Simulation summary

crystal & method & decimal logarithm of the effective Sieverts solubility in mol·m⁻³·Pa^(−1/2) \\
\hline
hydrogen in palladium with a vacancy concentration of 100 ppm at 25 °C & PBE with harmonic solubility and trapping & 2.84 \\
hydrogen in tungsten with a vacancy concentration of 10 ppm at 500 °C & PBE with harmonic solubility and trapping & -2.93 \\
hydrogen dissolved in Cu alloyed with 200 ppm Y at 300 °C & PBE with harmonic solubility and trapping & -4.45 \\